Calculated properties

* hydroxylated monoclinic HfO2(001), with 7.6 bridging OH per nm², Cl atom (bonded to Mo) of intact adsorbed MoO2Cl2, coverage 0.95 per nm²: PBEsol ΔSCF on r²SCAN+rVV10 geometries (remark: not checked against measurements) EB(Cl 2p3/2) − EB(Cl 2p3/2, Cl bonded to Mo in MoO2Cl2 gas) -2.30 eV